Calculated properties

* vanadium disilicide in P6<sub>2</sub>22, No. 180, isolated 0.84 nm thick (0001) slab, 4 ML thick: DFT (r2SCAN) (remark: magnetic here, unlike the bulk, perhaps spuriously) density of states at the Fermi level 0.331 states/(eV atom)
* alpha-quartz silica in P3<sub>2</sub>21, No. 154, Cu substituting for Si (Cu<sub>Si</sub>): hybrid DFT (HSE06) (remark: less sure for a partly filled d or f shell; the carriers may be the host's own; a charge may not be stable; the host's gap may be too narrow; this method missed its lab check) E(+/0) - E<sub>VBM</sub> 0.65 eV, donor ionization energy (+/0) 7.17 eV
* ordered Hf<sub>0.5</sub>Zr<sub>0.5</sub>O<sub>2</sub> in Pc, No. 7, O-H pair (O<sub>i</sub>–H<sub>i</sub>), polar orthorhombic phase, Hf and Zr in alternate (001) planes, charge 0, spin 1/2, about C1 symmetry, nucleus: Zr with 7 O at 2.10 to 2.24 Å, 3.6 Å from the atom with the most spin: r2SCAN on HSE06 geometries (remark: this charge is never the stable one; the isotropic part lacks core polarization; in a test radical the isotropic part was over 25% off the all-electron value) ⁹¹Zr anisotropic hyperfine coupling constant b (A∥ = a + 2b) -0.91 MHz
* gas-phase reaction W(C2Me2)(CO)5 → W(CO)5 + butyne, C2Me2: 2-butyne, butyne: 2-butyne: PBE0-D3(BJ) (remark: this method missed its lab check) bond dissociation energy at 298 K (as an enthalpy) 130.9 kJ mol⁻¹, ΔrS(298 K, 1 bar) 159 J/(mol K)